formula, functional, W-Cl bond length in the transition state (breaking bond) [Å], "imaginary frequency of the transition state (magnitude, rigid slab) [1/cm]", Bader charge on the adsorbate in the transition state (net) [e], ΔZPE‡ (forward) [eV]
dissociation of adsorbed WCl₃ into WCl₂* and Cl* on Si-terminated t-WSi₂(112) (tetragonal), rev-vdW-DF2, 3.03, 33, -1.40, 0.00